Task: estimate the r²SCAN result for the (100) surface of CdHg$_{2}$Se$_{2}$Te (space group #36) (6.6 Å film).
Answer: average nearest-neighbor distance 2.630 Å, slab thickness between the outermost nuclei 4.705 Å and minimum distance between any two atoms 2.566 Å

Task: estimate the PBEsol result for the (110) surface of MnPt$_{2}$Al (space group #123) (12.1 Å film) (remark: not the ground state).
Answer: average nearest-neighbor distance 2.599 Å, slab thickness between the outermost nuclei 10.58 Å and minimum distance between any two atoms 2.468 Å

Q: What does r²SCAN give for the (110) surface of V$_{3}$Mo (space group #63) (14.6 Å film)?
A: The average nearest-neighbor distance is 2.487 Å, the slab thickness between the outermost nuclei is 13.22 Å and the minimum distance between any two atoms is 2.278 Å.

Q: What does r²SCAN give for the (010) surface of Sr$_{2}$Cu$_{2}$HfSe$_{5}$ (space group #12) (6.0 Å film)?
A: The average nearest-neighbor distance is 2.534 Å, the slab thickness between the outermost nuclei is 4.805 Å and the minimum distance between any two atoms is 2.308 Å.

Task: estimate the PBEsol result for the (100) surface of Al5PSb4 (space group I-4) (4.7 Å film).
Answer: average nearest-neighbor distance 2.526 Å, slab thickness between the outermost nuclei 3.624 Å and minimum distance between any two atoms 2.399 Å

Q: What does r²SCAN give for the (001) surface of Sc$_{2}$GaSn$_{3}$ (space group #141) (7.5 Å film)?
A: The average nearest-neighbor distance is 2.962 Å, the slab thickness between the outermost nuclei is 5.628 Å and the minimum distance between any two atoms is 2.938 Å.

Q: What does PBEsol give for the (10$\bar{1}$0) surface of zeta′-Au$_{5}$Sn (8.8 Å film)?
A: The average nearest-neighbor distance is 2.752 Å, the slab thickness between the outermost nuclei is 7.422 Å and the minimum distance between any two atoms is 2.664 Å.

Task: estimate the PBEsol result for the (100) surface of BaPd2GaSb (space group P4/nmm) (4.6 Å film).
Answer: average nearest-neighbor distance 2.658 Å, slab thickness between the outermost nuclei 2.709 Å and minimum distance between any two atoms 2.480 Å

Q: What does r2SCAN+D3(BJ) give for a two-dimensional crystal of NbMo$_{2}$SSe$_{5}$ (space group #8) (2 layers)?
A: The average nearest-neighbor distance is 2.493 Å, the separation of the outermost nuclei along the surface normal is 9.712 Å and the average spacing between adjacent layers is 6.337 Å.

Task: estimate the r²SCAN result for the (100) surface of Rh$_{4}$CoNi$_{5}$ (space group #12) (12.8 Å film).
Answer: average nearest-neighbor distance 2.489 Å, slab thickness between the outermost nuclei 11.43 Å and minimum distance between any two atoms 2.387 Å

Task: estimate the PBEsol result for a thin (100)-oriented layer of Ta$_{4}$W (about 7 Å thick ({210} on the underlying cubic axes), with V for the outermost Ta).
Answer: average nearest-neighbor distance 2.638 Å, separation of the outermost nuclei along the surface normal 5.803 Å and distance from a substituent to the closest unsubstituted atom of the slab 2.539 Å

Q: What does r²SCAN give for the (100) surface of Hg$_{2}$ZnSTe$_{2}$ (space group #119) (8.7 Å film)?
A: The average nearest-neighbor distance is 2.570 Å, the slab thickness between the outermost nuclei is 7.036 Å and the minimum distance between any two atoms is 2.483 Å.

Q: What does r²SCAN give for the (110) surface of SrCa2Zn3 (space group P4/mmm) (10.4 Å film)?
A: The average nearest-neighbor distance is 3.055 Å, the slab thickness between the outermost nuclei is 8.444 Å and the minimum distance between any two atoms is 3.001 Å.

Task: estimate the r²SCAN result for the (110) surface of MgNbOsGa (space group #216) (15.5 Å film).
Answer: average nearest-neighbor distance 2.651 Å, slab thickness between the outermost nuclei 14.89 Å and minimum distance between any two atoms 2.539 Å

Q: What does r²SCAN give for the (100) surface of TaMoSi (space group #62) (3.4 Å film)?
A: The average nearest-neighbor distance is 2.484 Å, the slab thickness between the outermost nuclei is 1.766 Å and the minimum distance between any two atoms is 2.479 Å.

Task: estimate the r²SCAN result for the (100) surface of MgMnCu$_{2}$S$_{4}$ (space group #121) (8.0 Å film).
Answer: average nearest-neighbor distance 2.212 Å, slab thickness between the outermost nuclei 8.085 Å and minimum distance between any two atoms 2.131 Å

Task: estimate the HSE06 result for the (010) surface of Hg$_{2}$Zn$_{2}$S$_{3}$Se (space group #8) (8.0 Å film).
Answer: average nearest-neighbor distance 2.362 Å, slab thickness between the outermost nuclei 6.622 Å and minimum distance between any two atoms 2.267 Å

Task: estimate the r²SCAN result for the (110) surface of Ir$_{3}$InAl$_{2}$ (space group #123) (4.2 Å film).
Answer: average nearest-neighbor distance 2.597 Å, slab thickness between the outermost nuclei 2.555 Å and minimum distance between any two atoms 2.538 Å

Task: estimate the PBEsol result for the (10$\bar{1}$0) surface of K$_{2}$MnGeF$_{6}$ (space group #148) (5.2 Å film).
Answer: average nearest-neighbor distance 2.101 Å, slab thickness between the outermost nuclei 4.978 Å and minimum distance between any two atoms 1.904 Å

Q: What does PBEsol give for the (100) surface of CoPtNi$_{2}$ (space group #139) (7.2 Å film)?
A: The average nearest-neighbor distance is 2.468 Å, the slab thickness between the outermost nuclei is 5.457 Å and the minimum distance between any two atoms is 2.445 Å.

Q: What does PBEsol give for the (010) surface of Ni$_{7}$Zn$_{3}$ (space group #12) (3.6 Å film)?
A: The average nearest-neighbor distance is 2.353 Å, the slab thickness between the outermost nuclei is 2.598 Å and the minimum distance between any two atoms is 2.320 Å.

Q: What does PBEsol give for the (11$\bar{2}$0) surface of Co$_{2}$AgAl$_{4}$ (space group #166) (5.6 Å film)?
A: The average nearest-neighbor distance is 2.406 Å, the slab thickness between the outermost nuclei is 4.463 Å and the minimum distance between any two atoms is 2.312 Å.

Q: What does r²SCAN give for the (0001) surface of Ru4Rh3 (space group P63/m) (4.3 Å film)?
A: The average nearest-neighbor distance is 2.519 Å, the slab thickness between the outermost nuclei is 2.138 Å and the minimum distance between any two atoms is 2.495 Å.

Task: estimate the r²SCAN result for the (100) surface of Ba3LaO4 (space group I4/mmm) (10.7 Å film).
Answer: average nearest-neighbor distance 2.492 Å, slab thickness between the outermost nuclei 8.419 Å and minimum distance between any two atoms 2.255 Å

Task: estimate the r²SCAN result for the (100) surface of FePt$_{3}$Ga (space group #15) (6.5 Å film).
Answer: average nearest-neighbor distance 2.527 Å, slab thickness between the outermost nuclei 4.577 Å and minimum distance between any two atoms 2.491 Å

Q: What does r²SCAN give for the (010) surface of YWB$_{4}$ (space group #55) (5.8 Å film)?
A: The average nearest-neighbor distance is 1.930 Å, the slab thickness between the outermost nuclei is 4.149 Å and the minimum distance between any two atoms is 1.676 Å.

Task: estimate the HSE06 result for the (100) surface of Zn5S2SeTe2 (space group I-4m2) (8.1 Å film).
Answer: average nearest-neighbor distance 2.412 Å, slab thickness between the outermost nuclei 7.005 Å and minimum distance between any two atoms 2.288 Å

Q: What does PBEsol give for the (010) surface of ZrTiMo$_{2}$C$_{4}$ (space group #12) (4.6 Å film)?
A: The average nearest-neighbor distance is 2.073 Å, the slab thickness between the outermost nuclei is 3.120 Å and the minimum distance between any two atoms is 2.016 Å.

Task: estimate the PBEsol result for a thin (110)-oriented layer of HgTl (about 11 Å thick, with Mg for the outermost Hg).
Answer: average nearest-neighbor distance 3.150 Å, separation of the outermost nuclei along the surface normal 8.038 Å and distance from a substituent to the closest unsubstituted atom of the slab 3.130 Å

Task: estimate the r²SCAN result for the (11$\bar{2}$0) surface of TiTa$_{6}$Nb$_{2}$ (space group #164) (4.6 Å film).
Answer: average nearest-neighbor distance 2.668 Å, slab thickness between the outermost nuclei 2.227 Å and minimum distance between any two atoms 2.664 Å

Q: What does r²SCAN give for the (110) surface of TiRh$_{4}$Al$_{5}$ (space group #123) (6.3 Å film)?
A: The average nearest-neighbor distance is 2.539 Å, the slab thickness between the outermost nuclei is 4.346 Å and the minimum distance between any two atoms is 2.455 Å.

Task: estimate the HSE06 result for the (001) surface of CuPtBiS$_{3}$ (space group #19) (6.2 Å film).
Answer: average nearest-neighbor distance 2.321 Å, slab thickness between the outermost nuclei 4.341 Å and minimum distance between any two atoms 2.229 Å